Computed values

amorphous In-Zn-O with In:Zn = 5:1, In atom (neighbours O at 2.01, 2.07 and 2.17 Å; nearest metal Zn at 3.36 Å; 1.79 Å from the defect) with the most spin in its sphere at an O vacancy (charge +1; the missing O was bonded to 3 In; nearest metals In at 1.8 Å, In at 2.0 Å, In at 2.2 Å, In at 3.6 Å and In at 3.6 Å) by LAK on r2SCAN geometries (remark: a learned potential made the glass; this form is never the stable one in HSE06) → atomic s spin population ρ_s in the PAW sphere 0.091 electrons, p component of the local spin magnetization in the PAW sphere 0.092 electrons, l = 2 spin population in the atom's PAW augmentation sphere 0.000 electrons
amorphous Ga2O3 (a-Ga2O3), Ga atom (neighbours O at 1.86, 1.96, 1.97, 2.03, 2.13 and 2.22 Å; nearest metal Ga at 2.93 Å; 3.04 Å from the defect) at interstitial H (charge 0; as H on metal; nearest metals Ga at 1.8 Å, Ga at 2.3 Å, Ga at 2.7 Å, Ga at 3.0 Å and Ga at 3.0 Å) by HSE06 on r2SCAN geometries (remark: a learned potential made the glass; this form is never the stable one in HSE06) → atomic s spin population ρ_s in the PAW sphere -0.001 electrons, p component of the local spin magnetization in the PAW sphere -0.001 electrons, l = 2 spin population in the atom's PAW augmentation sphere 0.000 electrons
a-InGaZnO (In:Ga:Zn = 4:2:3), In atom (neighbours O at 2.06, 2.06, 2.07 and 2.07 Å; nearest metal Ga at 3.18 Å; 4.78 Å from the defect) at an O vacancy (charge +1; the missing O was bonded to 1 In, 1 Ga and 1 Zn; nearest metals Ga at 1.9 Å, Zn at 2.3 Å, In at 2.6 Å, Zn at 3.0 Å and In at 3.5 Å) by HSE06 on r2SCAN geometries (remark: a learned potential made the glass; it may ionize in a larger cell; this form is never the stable one in HSE06) → atomic s spin population ρ_s in the PAW sphere 0.005 electrons, p component of the local spin magnetization in the PAW sphere 0.001 electrons, l = 2 spin population in the atom's PAW augmentation sphere 0.000 electrons
amorphous Ga-Zn oxide (Ga:Zn = 5:1), O atom (neighbours Ga at 1.84 Å (which has 4 O), Ga at 1.91 Å (3 O), Ga at 2.00 Å (5 O); 3.38 Å from the defect) at an O vacancy holding one H (charge 0; as H on metal; the missing O was bonded to 3 Ga; nearest metals Ga at 1.8 Å, Ga at 2.0 Å, Ga at 2.1 Å, Ga at 3.2 Å and Ga at 3.4 Å) by r2SCAN (remark: a learned potential made the glass; it may ionize in a larger cell; this form is never the stable one in HSE06) → atomic s spin population ρ_s in the PAW sphere 0.008 electrons, p component of the local spin magnetization in the PAW sphere 0.042 electrons
amorphous InGaZnO4, In atom (neighbours O at 2.08, 2.09, 2.10, 2.20 and 2.32 Å; nearest metal In at 3.10 Å; 2.28 Å from the defect) at an O vacancy (charge +1; the missing O was bonded to 1 In, 2 Ga and 1 Zn; nearest metals Ga at 1.8 Å, Zn at 2.1 Å, In at 2.3 Å, Ga at 2.3 Å and Ga at 3.4 Å) by HSE06 on r2SCAN geometries (remark: a learned potential made the glass; it may ionize in a larger cell; this form is never the stable one in HSE06) → atomic s spin population ρ_s in the PAW sphere 0.017 electrons, p component of the local spin magnetization in the PAW sphere 0.009 electrons, l = 2 spin population in the atom's PAW augmentation sphere 0.006 electrons
amorphous In-Ga-O with In:Ga = 1:1, In atom (neighbours O at 2.07, 2.10, 2.12 and 2.17 Å; nearest metal Ga at 2.99 Å; 2.06 Å from the defect) with the most spin in its sphere at an O vacancy (charge +1; the missing O was bonded to 3 In and 1 Ga; nearest metals In at 2.1 Å, In at 2.2 Å, In at 2.5 Å, Ga at 3.2 Å and Ga at 3.2 Å) by HSE06 on r2SCAN geometries (remark: a learned potential made the glass; this form is never the stable one in HSE06) → atomic s spin population ρ_s in the PAW sphere 0.079 electrons, p component of the local spin magnetization in the PAW sphere 0.058 electrons, l = 2 spin population in the atom's PAW augmentation sphere 0.008 electrons
a-InGaZnO (In:Ga:Zn = 2:1:1), H atom (neighbours In at 1.95 Å (which has 4 O), In at 2.03 Å (6 O); nearest O at 2.60 and 2.66 Å) at an O vacancy holding one H (charge 0; as H on metal; the missing O was bonded to 3 In and 1 Zn; nearest metals In at 1.8 Å, Zn at 2.1 Å, In at 2.2 Å, In at 2.4 Å and Ga at 3.3 Å) by HSE06 on r2SCAN geometries (remark: a learned potential made the glass; it may ionize in a larger cell; this form is never the stable one in HSE06) → atomic s spin population ρ_s in the PAW sphere 0.056 electrons
amorphous In-Zn-O with In:Zn = 1:1, O atom (neighbours Zn at 1.97 Å (which has 4 O), In at 2.15 Å (5 O), In at 2.22 Å (6 O), In at 2.28 Å (5 O); 5.39 Å from the defect) at an O vacancy holding one H (charge 0; as H on metal; the missing O was bonded to 2 In and 2 Zn; nearest metals In at 2.0 Å, Zn at 2.1 Å, In at 2.2 Å, Zn at 2.3 Å and Zn at 3.0 Å) by LAK on r2SCAN geometries (remark: a learned potential made the glass; it may ionize in a larger cell; this form is never the stable one in HSE06) → atomic s spin population ρ_s in the PAW sphere 0.006 electrons, p component of the local spin magnetization in the PAW sphere 0.063 electrons
a-InGaZnO (In:Ga:Zn = 1:2:1), O atom (neighbours Zn at 1.92 Å (which has 4 O), In at 2.05 Å (5 O), In at 2.09 Å (5 O); 3.07 Å from the defect) at an O vacancy (charge +1; the missing O was bonded to 2 In, 1 Ga and 1 Zn; nearest metals Zn at 2.1 Å, In at 2.2 Å, In at 2.3 Å, Ga at 2.5 Å and In at 3.3 Å) by HSE06 on r2SCAN geometries (remark: a learned potential made the glass; this form is never the stable one in HSE06) → atomic s spin population ρ_s in the PAW sphere 0.005 electrons, p component of the local spin magnetization in the PAW sphere 0.035 electrons
a-InGaZnO (In:Ga:Zn = 5:1:3), In atom (neighbours O at 2.03, 2.12, 2.20, 2.22 and 2.25 Å; nearest metal Zn at 3.14 Å; 2.03 Å from the defect) at an O vacancy holding one H (charge 0; as H on metal; the missing O was bonded to 2 In, 1 Ga and 1 Zn; nearest metals In at 2.0 Å, In at 2.0 Å, In at 2.6 Å, In at 3.3 Å and Ga at 3.5 Å) by LAK on r2SCAN geometries (remark: a learned potential made the glass; the structure isn't a minimum in HSE06; it may ionize in a larger cell; this form is never the stable one in HSE06) → atomic s spin population ρ_s in the PAW sphere 0.032 electrons, p component of the local spin magnetization in the PAW sphere 0.028 electrons, l = 2 spin population in the atom's PAW augmentation sphere 0.009 electrons
amorphous In-Ga-Zn oxide (In:Ga:Zn = 5:1:6), In atom (neighbours O at 2.02, 2.06, 2.14, 2.17 and 2.19 Å; nearest metal Ga at 3.07 Å; 2.64 Å from the defect) at an O vacancy (charge +1; the missing O was bonded to 1 In, 1 Ga and 2 Zn; nearest metals Ga at 1.7 Å, Zn at 1.8 Å, Zn at 2.0 Å, In at 2.6 Å and Zn at 3.3 Å) by LAK on r2SCAN geometries (remark: a learned potential made the glass; this form is never the stable one in HSE06) → atomic s spin population ρ_s in the PAW sphere -0.002 electrons, p component of the local spin magnetization in the PAW sphere -0.002 electrons, l = 2 spin population in the atom's PAW augmentation sphere 0.002 electrons
amorphous Ga-Zn-O with Ga:Zn = 1:1, Ga atom (neighbours O at 1.83, 1.83, 1.84 and 1.88 Å; nearest metal Zn at 2.95 Å; 4.49 Å from the defect) at an O vacancy (charge +1; the missing O was bonded to 2 Ga and 1 Zn; nearest metals Zn at 1.5 Å, Ga at 1.8 Å, Ga at 3.0 Å, Ga at 3.1 Å and Ga at 3.3 Å) by HSE06 on r2SCAN geometries (remark: a learned potential made the glass; this form is never the stable one in HSE06) → atomic s spin population ρ_s in the PAW sphere 0.003 electrons, p component of the local spin magnetization in the PAW sphere 0.004 electrons, l = 2 spin population in the atom's PAW augmentation sphere 0.002 electrons